{"compound": "ZrTiVSe6", "space_group": "Cm", "method": "LDA", "remark": "doubtful: it includes the strain energy of another functional's geometry", "energy of mixing from Ti2VSe6 and Zr2VSe6 in the C2/m structure [meV/atom]": 9.135}